Within r2SCAN+rVV10, Rb₂HgSnTe₄ (#121) is found to have a Vzz at the Te nucleus of -45.6 ×10²¹ V/m² and an electric field gradient asymmetry η at the tellurium nucleus of 1.